Calculated properties

When Nb$_{3}$BC (Pmc2$_{1}$, No. 26) is calculated with SCAN (remark: doubtful: it includes the strain energy of another functional's geometry), the ΔE$_{f}$ is -0.48 eV per atom.